| compound | system | theory | remark | vacuum-referenced VBM of the slab's upper half [eV] | lowest empty level of the top half of the slab, measured from vacuum [eV] |
|---|---|---|---|---|---|
| Ge(111)-Cl surface with 9.6 nm⁻² of additional adsorbed Cl on top of one Cl per top Ge atom | 1.25 nm² cell | r2SCAN+rVV10 | a rebuilt layer, which a real surface needn't reach; this method missed its lab check on level shifts | -6.50 | -5.61 |